DFT results

ordered Sn0.5Ge1.5C in No. 8, external pressure of 4 GPa by hybrid DFT (HSE06) => V/N 16 A^3/atom